Formula; Space group; Case; Method; Result
La₂Rh₄AgAs₃; C222; platinum-on-rhodium substitution (site 2 of 3), substitution level 1/12; r2SCAN meta-GGA; density of states within about 0.4 eV of the Fermi level 0.547 states/eV per atom
LaPdSi; I4₁md; -; vdW-DF2; density of states within about 0.2 eV of the Fermi level 0.609 states/eV per atom
Ba₄SrInAl₅; P6̄m2; -; vdW-DF3-opt2; density of states within about 0.4 eV of the Fermi level 0.669 states/eV per atom
Mg₂Zn₃SSe₄; R3m; silver-on-magnesium substitution (site 2 of 2), substitution level 1/8; r²SCAN+rVV10; substitution energy 3.51 eV